Formula; Case; Functional; Remark; O K-edge onset energy (σ = 0.25 Mb) [eV]; Center of mass of the O K-edge XAS spectrum between 528 and 548 eV [eV]; Oxygen K-edge absorption peak energy (1st of 4 peaks) [eV]; O K-edge absorption peak energy (2nd of 4 peaks) [eV]; Photon energy at the 3rd of 4 O K-edge absorption maxima [eV]; Location of the 4th of 4 maxima in the O K-edge absorption cross-section [eV]
am-InGaZnO4; O atom (neighbours Ga at 1.84 Å (which has 4 O), Zn at 1.91 Å (4 O), Zn at 2.24 Å (4 O), In at 2.27 Å (5 O)), melt-quench model no. 2, without defects, 1 eV smearing, energy calibration from the experimental ZnO peak position; r2SCAN with half a core hole; "such values missed their lab check; a learned potential made the glass"; 532.28; 538.73; 534.3; 536.1; 538.5; 544.0